DFT results

DFT (PBEsol) predicts that lanthanum scandium ruthenium oxide (LaSc2RuO6) (space group R3) has a total magnetic moment per atom of 0.1 Bohr magnetons per atom.
r2SCAN meta-GGA predicts that Zr3WSi2Ge2 (space group Pm) (on the lattice of WTi3Si2Ge2) has a density of states N(E) averaged over approximately E_F ± 0.2 eV of 0.518 states/eV per atom.